formula	case	functional	remark	isotropic hyperfine coupling to arsenic-75 [MHz]	axial hyperfine interaction parameter b for ⁷⁵As (where A∥ = a + 2b) [MHz]
zinc-blende gallium arsenide	gallium-sulfur pair (GaAs–SAs), charge +1, spin 1, about Cs symmetry, nucleus: As with 4 Ga at 2.45 to 2.47 Å, 4.02 Å from the atom with the most spin, mean of 2 alike	r2SCAN on HSE06 geometries	the ground state is unsure; the isotropic part lacks core polarization; in a test radical the isotropic part was over 25% off the all-electron value	22.9	11.9